Relaxed structures from a DFT study of interstitial O near the interface of Al2O3 on Ge(001)

They can include metastable forms and reference structures, such as a clean host or a free molecule. Learned potentials proposed many of the starting structures, and made any amorphous part.

A periodic cell (Al52Ge96H4O91, charge +1, net moment 1 μB), relaxed in r2SCAN:
243
Lattice="11.3521 0 0 0 11.3521 0 0.9681 0.4424 29.8057" pbc="T T T"
Ge 5.002 10.61 0.4
Ge 2.034 1.975 0.536
Ge 4.299 4.323 0.484
Ge 7.331 1.62 0.644
Ge 9.449 10.136 0.611
Ge 10.588 4.914 0.706
Ge 1.048 6.594 0.771
Ge 7.465 7.516 0.781
Ge 3.368 0.357 1.891
Ge 0.303 3.091 1.925
Ge 5.89 3.084 1.924
O 10.151 9.189 1.902
Ge 3.019 5.813 1.985
Ge 5.819 8.827 1.957
Ge 8.902 5.948 2.095
Ge 8.58 0.333 2.213
Ge 0.375 8.419 2.246
Ge 7.383 4.48 3.342
Ge 4.489 7.277 3.339
Ge 1.846 10.148 3.253
Ge 10.304 1.596 3.369
Ge 4.67 1.616 3.493
Ge 1.781 4.311 3.488
Ge 7.365 10.01 3.504
Ge 10.297 7.13 3.728
Ge 0.379 0.142 4.756
Ge 8.823 3.011 4.775
Ge 5.965 5.879 4.781
Ge 3.135 8.7 4.8
Ge 6.011 0.128 4.902
Ge 3.194 2.948 4.909
Ge 8.839 8.653 4.928
Ge 0.367 5.66 4.983
Ge 4.59 4.443 6.248
Ge 10.277 10.119 6.238
Ge 1.744 1.528 6.274
Ge 7.439 1.582 6.253
Ge 10.225 4.323 6.319
Ge 1.737 7.248 6.254
Ge 7.385 7.238 6.28
Ge 4.556 10.07 6.265
Ge 3.154 0.117 7.694
Ge 8.862 0.17 7.68
Ge 0.304 2.926 7.71
Ge 6.002 3.003 7.662
Ge 3.167 5.843 7.677
Ge 8.819 5.804 7.679
Ge 0.299 8.659 7.663
Ge 5.974 8.666 7.688
Ge 10.258 1.545 9.141
Ge 4.583 1.56 9.084
Ge 1.733 4.401 9.08
Ge 7.428 4.385 9.093
Ge 4.571 7.248 9.097
Ge 10.231 7.234 9.099
Ge 1.724 10.057 9.075
Ge 7.413 10.088 9.083
Ge 6.02 0.168 10.53
Ge 3.124 2.948 10.505
Ge 8.823 2.968 10.534
Ge 6.011 5.826 10.471
Ge 11.67 5.82 10.524
Ge 3.12 8.645 10.495
Ge 8.807 8.66 10.525
Ge 0.343 11.478 10.511
Ge 4.586 4.398 11.821
Ge 10.275 4.354 11.93
Ge 7.369 7.224 11.942
Ge 4.527 10.084 11.861
Ge 10.252 10.105 11.886
Ge 1.721 1.521 11.98
Ge 7.447 1.563 11.999
Ge 1.718 7.269 11.956
Ge 5.952 3.035 13.316
Ge 3.19 5.779 13.252
Ge 8.856 5.793 13.313
Ge 5.884 8.674 13.302
Ge 11.585 2.873 13.433
Ge 11.635 8.754 13.353
Ge 3.157 11.437 13.393
Ge 8.958 11.515 13.406
Ge 1.821 4.313 14.632
Ge 7.374 10.088 14.598
Ge 4.665 1.487 14.734
Ge 7.48 4.336 14.748
Ge 4.483 7.215 14.739
Ge 10.212 7.302 14.692
Ge 1.648 10.151 14.893
Ge 10.155 1.634 15.093
Ge 11.778 5.869 15.832
Ge 6.449 0.462 15.991
Ge 6.279 6.064 15.986
Ge 8.574 8.578 16.029
Ge 3.118 2.794 16.099
Ge 2.771 8.355 16.162
Ge 7.866 2.485 16.399
Ge 0.583 0.454 16.575
O 7.478 7.243 16.661
O 1.502 7.054 16.822
H 11.054 5.174 16.997
O 1.771 1.915 17.081
O 6.363 3.139 17.358
O 9.098 9.517 17.374
H 5.95 11.53 17.397
O 3.574 9.143 17.457
O 3.584 3.556 17.637
O 5.779 5.853 17.706
O 8.689 2.32 18.046
O 11.705 11.008 18.077
O 6.464 9.151 18.178
Al 5.231 4.236 18.393
Al 1.83 3.157 18.569
Al 0.989 6.759 18.592
Al 6.586 7.354 18.551
Al 4.773 9.18 18.684
O 1.683 5.089 18.799
Al 7.036 2.409 18.988
O 11.397 3.063 18.964
Al 8.343 9.374 18.983
O 5.765 1.271 19.197
O 1.265 8.336 19.17
O 10.744 6.208 19.319
O 8.132 7.579 19.378
Al 11.688 9.784 19.383
Al 9.858 2.22 19.53
O 5.043 7.678 19.564
O 6.584 3.956 19.705
O 4.351 4.783 19.819
O 10.053 9.166 19.826
O 4.442 10.398 19.917
Al 11.186 4.58 20.029
O 7.69 10.659 20.032
O 2.481 3.009 20.214
Al 6.006 11.294 20.213
O 8.094 1.892 20.346
Al 2.698 4.927 20.333
Al 9.778 7.436 20.32
O 10.249 0.692 20.533
O 9.758 3.735 20.675
O 1.344 10.702 20.684
Al 5.613 4.423 21.129
O 2.944 6.58 21.073
Al 3.081 10.478 21.082
O 1.049 4.968 21.274
Al 4.518 7.502 21.263
Al 8.533 11.659 21.341
Al 11.601 0.444 21.641
Al 8.408 3.112 21.616
O 5.643 6.122 21.683
O 11.158 7.38 21.706
O 8.765 6.971 21.801
Al 2.706 2.388 21.864
Al 1.388 6.617 21.922
O 3.433 0.654 22.008
O 4.553 3.295 22.049
O 3.495 8.993 21.995
O 6.249 11.527 21.983
O 6.224 8.51 22.081
O 0.946 1.899 22.309
O 7.245 4.203 22.32
Al 7.061 6.977 22.266
O 8.818 1.658 22.569
O 8.484 10.331 22.659
Al 10.026 7.099 23.042
Al 4.891 0.604 23.058
Al 6.741 9.863 23.09
O 11.25 10.887 23.138
O 2.556 3.255 23.484
O 1.712 6.701 23.583
Al 4.277 3.461 23.799
Al 3.831 9.067 23.753
O 7.378 6.43 23.932
O 5.094 10.376 23.857
Al 0.876 2.696 24.039
Al 9.74 10.242 23.956
Al 7.094 4.579 24.083
O 10.372 5.781 24.215
O 9.992 8.452 24.16
O 4.802 1.831 24.308
Al 8.854 1.826 24.284
O 10.277 2.895 24.419
O 4.424 7.595 24.365
O 5.288 4.769 24.509
Al 1.027 10.912 24.54
O 7.356 2.753 24.552
O 2.567 10.021 24.628
Al 12.12 5.916 24.715
O 7.115 9.108 24.799
O 1.295 1.232 25.04
O 9.019 11.557 24.992
O 0.859 4.233 25.178
Al 9.916 4.403 25.382
Al 4.881 6.336 25.42
Al 7.616 7.46 25.35
O 11.203 10.063 25.571
O 8.136 4.705 25.659
Al 10.697 8.239 25.923
Al 5.148 1.474 26.051
O 12.005 6.974 26.128
Al 6.385 9.977 26.22
O 6.554 11.736 26.152
Al 7.287 3.229 26.309
O 9.019 7.625 26.38
Al 3.214 10.152 26.356
O 3.696 0.585 26.46
O 6.318 6.878 26.453
Al 2.091 1.436 26.744
O 2.735 3.091 26.675
O 3.74 5.876 26.694
Al 8.369 11.659 26.722
O 5.644 2.978 26.815
O 8.5 2.13 26.889
O 4.852 9.602 26.926
Al 0.888 3.837 26.957
O 10.426 4.056 27.041
O 2.728 8.517 26.963
O 1.672 10.973 27.224
Al 2.133 6.837 27.252
O 7.871 9.948 27.268
Al 11.249 10.546 27.404
O 11.9 2.157 27.478
Al 3.436 4.357 27.611
O 10.68 8.886 27.633
O 9.949 11.711 27.62
Al 10.11 2.279 27.755
O 1.748 5.095 27.862
Al 8.937 8.667 27.907
Al 6.389 6.832 28.262
Al 3.893 8.629 28.41
H 5.551 10.562 28.846
O 6.15 5.208 28.864
O 8.016 7.408 28.882
O 2.546 1.359 29.035
O 2.612 7.295 28.956
Al 2.105 11.029 29.001
O 5.287 7.852 29.053
H 10.952 5.039 29.158
O 11.749 10.719 29.286
O 9.561 2.638 29.411
O 3.913 3.787 29.375
O 3.295 9.927 29.44
O 7.293 0.808 29.666
O 9.263 9.361 29.714

A periodic cell (Al52Ge96H4O91), relaxed in r2SCAN:
243
Lattice="11.3521 0 0 0 11.3521 0 0.9681 0.4424 29.8057" pbc="T T T"
O 8.46 8.782 0.017
Ge 2.101 1.957 0.533
Ge 4.432 4.252 0.456
Ge 4.993 10.596 0.462
Ge 7.477 1.424 0.696
Ge 7.156 7.678 0.656
Ge 10.663 4.769 0.818
Ge 1.049 6.515 0.817
Ge 9.835 9.683 0.845
O 7.83 6.159 1.116
Ge 3.342 0.309 1.917
Ge 5.998 2.944 1.93
Ge 3.096 5.75 1.921
Ge 0.385 2.976 1.985
Ge 0.2 8.441 2.07
Ge 5.765 8.913 2.118
Ge 8.791 0.063 2.185
Ge 8.994 5.577 2.342
Ge 1.747 10.074 3.228
Ge 10.316 1.511 3.424
Ge 4.481 7.211 3.363
Ge 4.655 1.588 3.507
Ge 1.814 4.318 3.488
Ge 7.364 4.262 3.526
Ge 7.381 10.034 3.595
Ge 10.204 7.218 3.673
Ge 0.384 0.09 4.808
Ge 5.963 5.813 4.819
Ge 3.088 8.645 4.785
Ge 5.992 0.134 4.95
Ge 3.192 2.937 4.928
Ge 8.83 2.861 4.896
Ge 0.348 5.733 4.905
Ge 8.783 8.633 5.013
Ge 1.752 1.505 6.299
Ge 10.243 4.334 6.283
Ge 4.58 4.405 6.297
Ge 1.719 7.218 6.284
Ge 7.354 7.182 6.335
Ge 4.524 10.033 6.256
Ge 10.27 10.081 6.293
Ge 7.428 1.501 6.37
Ge 0.303 2.931 7.698
Ge 5.995 2.974 7.714
Ge 3.149 5.809 7.702
Ge 8.824 5.762 7.695
Ge 0.291 8.622 7.702
Ge 5.94 8.637 7.702
Ge 3.154 11.44 7.71
Ge 8.858 11.454 7.757
Ge 4.571 1.528 9.123
Ge 1.718 4.374 9.112
Ge 7.424 4.365 9.127
Ge 4.544 7.226 9.122
Ge 10.217 7.199 9.132
Ge 1.713 10.042 9.101
Ge 7.389 10.035 9.13
Ge 10.253 1.546 9.15
Ge 3.102 2.916 10.528
Ge 6.001 5.814 10.482
Ge 3.106 8.63 10.512
Ge 11.686 11.475 10.517
Ge 8.817 2.95 10.555
Ge 11.657 5.792 10.553
Ge 8.789 8.614 10.555
Ge 6.016 11.497 10.559
Ge 4.568 4.381 11.826
Ge 4.513 10.067 11.883
Ge 10.23 10.098 11.89
Ge 1.694 1.507 12.018
Ge 7.441 1.55 12.027
Ge 10.258 4.334 11.963
Ge 7.353 7.195 11.979
Ge 1.7 7.26 11.978
Ge 5.936 3.031 13.314
Ge 3.179 5.769 13.253
Ge 8.834 5.766 13.336
Ge 5.871 8.661 13.311
Ge 11.623 8.754 13.355
Ge 3.145 11.421 13.402
Ge 8.955 11.502 13.419
Ge 11.558 2.853 13.462
Ge 1.804 4.308 14.633
Ge 7.354 10.087 14.604
Ge 4.651 1.484 14.733
Ge 10.193 7.299 14.691
Ge 7.444 4.326 14.776
Ge 4.465 7.207 14.754
Ge 1.631 10.153 14.915
Ge 10.118 1.627 15.146
Ge 11.765 5.872 15.827
Ge 6.453 0.491 15.982
Ge 6.252 6.062 15.981
Ge 8.555 8.574 16.026
Ge 3.103 2.789 16.095
Ge 2.764 8.363 16.145
Ge 7.919 2.482 16.359
Ge 0.555 0.446 16.554
O 7.458 7.241 16.669
O 1.486 7.062 16.819
H 11.041 5.176 16.992
O 1.757 1.913 17.076
O 6.351 3.151 17.358
O 9.089 9.509 17.373
H 5.955 11.526 17.38
O 3.564 9.144 17.452
O 3.563 3.561 17.633
O 5.755 5.861 17.708
O 8.684 2.342 18.039
O 11.685 11.011 18.072
O 6.458 9.164 18.177
Al 5.224 4.236 18.38
Al 6.576 7.359 18.532
Al 1.82 3.158 18.553
Al 0.975 6.773 18.579
Al 4.765 9.193 18.672
O 1.663 5.1 18.796
Al 7.022 2.428 18.958
O 11.389 3.071 18.958
Al 8.324 9.384 18.976
O 5.744 1.3 19.206
O 1.25 8.342 19.178
O 10.729 6.223 19.31
O 8.115 7.588 19.379
Al 11.672 9.793 19.37
Al 9.844 2.235 19.512
O 5.033 7.693 19.558
O 6.587 3.969 19.715
O 4.341 4.79 19.809
O 10.037 9.179 19.826
O 4.432 10.413 19.906
Al 11.178 4.593 20.01
O 7.676 10.673 20.027
O 2.467 3.019 20.204
Al 5.994 11.315 20.203
O 8.081 1.901 20.322
Al 2.686 4.935 20.319
Al 9.763 7.447 20.311
O 10.236 0.712 20.529
O 9.738 3.758 20.651
O 1.331 10.719 20.673
Al 5.597 4.442 21.118
O 2.931 6.586 21.069
Al 3.068 10.497 21.063
Al 4.498 7.515 21.25
Al 8.521 0.333 21.326
O 1.034 4.975 21.268
Al 11.591 0.463 21.628
Al 8.371 3.144 21.572
O 5.627 6.143 21.677
O 11.144 7.389 21.7
O 8.752 6.987 21.796
Al 2.689 2.407 21.853
Al 1.371 6.623 21.912
O 3.415 0.671 21.999
O 4.534 3.315 22.039
O 3.478 9.012 21.978
O 6.232 11.544 21.978
O 6.216 8.534 22.083
O 0.93 1.919 22.302
O 7.228 4.227 22.32
Al 7.047 6.999 22.254
O 8.786 1.7 22.545
O 8.472 10.361 22.654
Al 4.873 0.624 23.047
Al 10.012 7.118 23.036
Al 6.729 9.892 23.085
O 11.243 10.91 23.128
O 2.538 3.278 23.473
O 1.691 6.715 23.575
Al 3.813 9.091 23.734
Al 4.259 3.484 23.785
O 5.074 10.398 23.849
O 7.364 6.457 23.923
Al 9.731 10.276 23.949
Al 0.861 2.719 24.032
Al 7.078 4.607 24.08
O 9.985 8.481 24.144
O 10.354 5.804 24.218
O 4.787 1.856 24.294
Al 8.832 1.869 24.253
O 4.388 7.612 24.339
O 10.26 2.925 24.414
O 5.265 4.794 24.494
Al 1.018 10.933 24.531
O 7.34 2.788 24.565
O 2.555 10.036 24.627
Al 12.101 5.934 24.711
O 7.098 9.143 24.806
O 1.286 1.254 25.029
O 8.998 11.606 24.963
O 0.85 4.254 25.178
Al 7.591 7.487 25.341
Al 9.898 4.426 25.389
Al 4.839 6.355 25.395
O 11.188 10.092 25.555
O 8.119 4.743 25.663
Al 10.692 8.273 25.904
Al 5.127 1.509 26.036
O 6.536 0.429 26.141
O 11.985 6.99 26.128
Al 6.38 10.023 26.232
Al 7.263 3.274 26.325
O 3.688 0.596 26.442
O 6.27 6.9 26.412
O 9.008 7.66 26.36
Al 3.221 10.159 26.354
O 2.742 3.104 26.643
Al 2.086 1.455 26.727
O 3.73 5.889 26.699
Al 8.365 11.723 26.695
O 5.605 3.024 26.803
O 8.464 2.182 26.93
O 2.726 8.517 26.948
Al 0.887 3.856 26.957
O 10.423 4.072 27.043
O 4.857 9.622 26.954
O 1.662 10.991 27.219
Al 2.097 6.838 27.265
O 7.893 10.03 27.253
Al 11.232 10.592 27.41
O 9.96 0.421 27.539
O 11.913 2.182 27.475
Al 3.46 4.346 27.599
O 10.671 8.929 27.615
Al 10.114 2.292 27.757
O 1.762 5.09 27.875
Al 8.932 8.72 27.857
Al 6.265 6.846 28.207
Al 3.785 8.628 28.447
O 6.227 5.204 28.82
O 7.77 7.683 28.752
H 5.591 10.419 28.945
O 2.569 1.386 29.012
O 2.397 7.389 28.969
Al 2.088 11.07 28.991
O 5.086 7.709 29.073
H 10.932 4.974 29.3
O 11.726 10.791 29.292
O 9.608 2.58 29.438
O 3.971 3.771 29.365
O 3.258 9.957 29.458
O 7.304 0.741 29.694

A periodic cell (Al52Ge96H4O91, charge +1, net moment 1 μB), relaxed in r2SCAN:
243
Lattice="11.3521 0 0 0 11.3521 0 0.9681 0.4424 29.8057" pbc="T T T"
O 8.469 8.768 0.025
Ge 4.434 4.248 0.448
Ge 4.985 10.604 0.448
Ge 2.098 1.959 0.527
Ge 7.481 1.424 0.688
Ge 7.149 7.68 0.652
Ge 10.654 4.773 0.797
Ge 1.048 6.512 0.807
Ge 9.838 9.679 0.842
O 7.786 6.155 1.144
Ge 3.339 0.314 1.911
Ge 6.002 2.945 1.932
Ge 3.096 5.749 1.915
Ge 0.378 2.984 1.971
Ge 0.208 8.442 2.068
Ge 5.756 8.92 2.104
Ge 8.792 0.06 2.184
Ge 8.99 5.577 2.331
Ge 1.752 10.076 3.217
Ge 4.482 7.213 3.348
Ge 10.317 1.513 3.412
Ge 4.654 1.589 3.499
Ge 1.81 4.32 3.477
Ge 7.37 4.258 3.523
Ge 7.374 10.035 3.583
Ge 10.203 7.219 3.662
Ge 0.386 0.091 4.799
Ge 5.963 5.816 4.809
Ge 3.089 8.645 4.777
Ge 5.991 0.136 4.946
Ge 3.189 2.94 4.921
Ge 8.834 2.86 4.894
Ge 0.345 5.734 4.899
Ge 8.781 8.634 5.005
Ge 4.524 10.031 6.246
Ge 1.752 1.506 6.287
Ge 10.245 4.334 6.277
Ge 4.582 4.407 6.283
Ge 1.72 7.218 6.269
Ge 7.355 7.182 6.324
Ge 10.269 10.082 6.279
Ge 7.43 1.5 6.361
Ge 0.307 2.932 7.694
Ge 5.997 2.976 7.706
Ge 3.15 5.811 7.695
Ge 8.824 5.763 7.69
Ge 0.292 8.624 7.694
Ge 5.94 8.637 7.696
Ge 3.154 11.441 7.703
Ge 8.858 11.453 7.753
Ge 4.574 1.528 9.108
Ge 10.254 1.547 9.14
Ge 1.724 4.375 9.101
Ge 7.425 4.366 9.118
Ge 4.545 7.225 9.113
Ge 10.22 7.201 9.119
Ge 1.715 10.041 9.089
Ge 7.389 10.033 9.12
Ge 3.114 2.922 10.523
Ge 6.002 5.813 10.483
Ge 11.66 5.795 10.544
Ge 3.106 8.631 10.512
Ge 11.689 11.476 10.514
Ge 8.819 2.95 10.552
Ge 8.792 8.617 10.551
Ge 6.011 11.493 10.553
Ge 4.576 4.381 11.828
Ge 10.266 4.335 11.95
Ge 4.513 10.066 11.88
Ge 10.238 10.096 11.881
Ge 1.709 1.506 11.999
Ge 7.439 1.546 12.013
Ge 7.355 7.199 11.97
Ge 1.704 7.255 11.969
Ge 5.942 3.024 13.323
Ge 3.182 5.768 13.259
Ge 8.847 5.774 13.331
Ge 5.872 8.661 13.317
Ge 11.574 2.859 13.449
Ge 11.622 8.749 13.355
Ge 3.145 11.424 13.407
Ge 8.953 11.5 13.415
Ge 1.809 4.307 14.637
Ge 7.362 10.082 14.605
Ge 4.652 1.478 14.742
Ge 10.2 7.298 14.697
Ge 7.462 4.33 14.759
Ge 4.468 7.207 14.75
Ge 1.63 10.146 14.901
Ge 10.136 1.629 15.105
Ge 11.767 5.867 15.836
Ge 6.44 0.461 15.997
Ge 6.266 6.062 15.992
Ge 8.562 8.575 16.035
Ge 3.107 2.791 16.102
Ge 2.757 8.356 16.163
Ge 7.857 2.485 16.395
Ge 0.565 0.457 16.573
O 7.467 7.241 16.666
O 1.489 7.057 16.824
H 11.042 5.17 16.998
O 1.756 1.916 17.081
O 6.346 3.148 17.356
O 9.087 9.519 17.376
H 5.943 11.526 17.403
O 3.562 9.15 17.453
O 3.567 3.562 17.637
O 5.763 5.86 17.711
O 8.674 2.332 18.041
O 11.683 11.017 18.077
O 6.451 9.159 18.174
Al 5.214 4.243 18.392
Al 1.814 3.166 18.565
Al 0.975 6.772 18.592
Al 6.57 7.362 18.552
Al 4.761 9.193 18.68
O 1.665 5.099 18.797
Al 7.018 2.422 18.981
O 11.382 3.073 18.959
Al 8.327 9.385 18.984
O 5.746 1.286 19.194
O 1.25 8.35 19.167
O 10.729 6.223 19.313
O 8.115 7.59 19.38
Al 11.671 9.795 19.382
Al 9.841 2.234 19.524
O 5.027 7.693 19.563
O 6.57 3.967 19.708
O 4.335 4.798 19.816
O 10.037 9.178 19.827
O 4.428 10.415 19.909
Al 11.171 4.593 20.021
O 7.674 10.673 20.03
O 2.465 3.022 20.209
Al 5.991 11.31 20.21
O 8.077 1.905 20.335
Al 2.682 4.938 20.33
Al 9.764 7.447 20.319
O 10.231 0.71 20.531
O 9.736 3.756 20.659
O 1.328 10.721 20.677
Al 5.595 4.443 21.127
O 2.925 6.591 21.071
Al 3.065 10.499 21.07
Al 8.515 0.328 21.338
O 1.031 4.978 21.271
Al 4.495 7.517 21.26
Al 11.586 0.464 21.634
Al 8.379 3.14 21.595
O 5.627 6.144 21.677
O 11.142 7.391 21.702
O 8.75 6.986 21.798
Al 2.686 2.406 21.859
Al 1.369 6.626 21.92
O 3.415 0.672 22.002
O 4.531 3.315 22.041
O 3.477 9.013 21.98
O 6.234 11.55 21.979
O 6.215 8.535 22.084
O 0.927 1.921 22.303
O 7.224 4.223 22.32
Al 7.046 7.001 22.258
O 8.792 1.693 22.556
O 8.469 10.357 22.66
Al 10.01 7.117 23.041
Al 4.874 0.626 23.051
Al 6.728 9.888 23.094
O 11.24 10.909 23.13
O 2.535 3.278 23.475
O 1.69 6.718 23.581
Al 3.812 9.092 23.736
Al 4.256 3.484 23.789
O 7.364 6.456 23.924
O 5.075 10.399 23.85
Al 0.859 2.719 24.035
Al 9.73 10.274 23.956
Al 7.077 4.606 24.084
O 9.984 8.479 24.147
O 10.354 5.802 24.22
O 4.786 1.857 24.297
Al 8.832 1.867 24.266
O 4.392 7.611 24.332
O 10.258 2.926 24.42
O 5.266 4.793 24.493
Al 1.017 10.931 24.531
O 7.34 2.788 24.569
O 2.555 10.034 24.628
Al 12.101 5.933 24.715
O 7.096 9.142 24.812
O 1.284 1.251 25.028
O 8.995 11.603 24.972
O 0.851 4.253 25.181
Al 7.592 7.485 25.343
Al 9.897 4.428 25.395
Al 4.841 6.356 25.391
O 11.186 10.091 25.557
O 8.118 4.743 25.667
Al 10.696 8.27 25.906
Al 5.125 1.51 26.04
O 6.534 0.43 26.15
O 11.987 6.986 26.133
Al 6.38 10.023 26.238
Al 7.261 3.276 26.33
O 3.688 0.593 26.443
O 6.27 6.901 26.413
O 9.011 7.656 26.361
Al 3.22 10.158 26.354
O 2.745 3.099 26.638
Al 2.086 1.452 26.722
O 3.734 5.887 26.695
Al 8.363 11.723 26.703
O 5.599 3.029 26.807
O 8.463 2.183 26.936
O 2.732 8.514 26.947
Al 0.892 3.854 26.959
O 10.426 4.072 27.048
O 4.858 9.622 26.965
O 1.662 10.988 27.22
Al 2.104 6.834 27.262
O 7.893 10.029 27.26
Al 11.23 10.592 27.407
O 9.96 0.422 27.545
O 11.916 2.18 27.476
Al 3.474 4.339 27.587
O 10.671 8.929 27.617
Al 10.117 2.293 27.755
O 1.773 5.084 27.879
Al 8.933 8.715 27.851
Al 6.266 6.845 28.205
Al 3.794 8.63 28.444
O 6.23 5.201 28.817
O 7.774 7.678 28.752
H 5.584 10.433 28.928
O 2.572 1.382 29.013
O 2.403 7.389 28.967
Al 2.09 11.066 28.989
O 5.091 7.707 29.08
H 10.924 4.977 29.279
O 11.728 10.791 29.294
O 9.615 2.584 29.44
O 3.978 3.765 29.365
O 3.26 9.954 29.463
O 7.303 0.746 29.692
